Simulation summary

r2SCAN on r2SCAN+rVV10 geometries gives a surface Ta atom (bonded to 5 N, and to 2 C of the adsorbate; 0.1 Å below the adsorbate-free surface's top heavy atom; one of 2 alike) beside intact adsorbed dicobalt hexacarbonyl tert-butylacetylene on clean cubic TaN(100) in a distorted geometry (coverage 0.65 per nm²) (remark: the thin slab distorts; the surface is metastable, as it has a lower form; a lower magnetic state wasn't used; partly dissociated, with a bond stretched by over 18%) a Bader atomic charge q(Ta) in the electronic ground state of 2.06 e and a final-state Bader charge of Ta, including the core-hole charge of 1.57 e.